Simulation summary

## CH3OH* → CH3* + OH* on the Rh(211) surface with 1.7 (EtCp) nm⁻² preadsorbed, 1.78 nm² surface supercell
rev-vdW-DF2 results
remark: not checked against measurements
surface reaction energy ΔE, each adsorbate in its own cell: -0.92 eV